Calculated properties

Within HSE06, tetragonal Ru2CoNiAl4 in I4/mmm is found to have a computed bandgap energy of 0.00 eV. tetragonal ordered Mg0.2Hg0.8O in I4/m was studied in PBEsol, where its volume equals 13.6 Å3/atom. Within HSE06, a (11-20)-oriented film of Y3C (around 7 angstroms thick, outermost yttrium swapped out for scandium) is found to have a density of states within about 0.2 eV of the Fermi energy of 0.558 states/eV per atom. the triclinic Ag7Al3(001) surface in P-1 (film thickness 14.0 Å) was studied in r2SCAN, where its density of states within about 0.2 eV of the Fermi energy equals 0.329 states/eV per atom. Within PBEsol, the (10-10) surface of Mn2Ge in P-62m (11.1 Å film) is found to have a net spin moment of 1.85 μB/atom. Within LDA, tetragonal NaAuC2 in P4/mmm is found to have a computed bandgap energy of 0.50 eV. tetragonal CoPt2Cu in I4/mmm was studied in r2SCAN, where its heat of formation equals -0.14 eV/atom. Within HSE06, YSc2N3 in Cmcm is found to have a computed largest gap near E_F of 1.538 eV and a computed highest occupied to lowest unoccupied eigenvalue gap of 1.538 eV.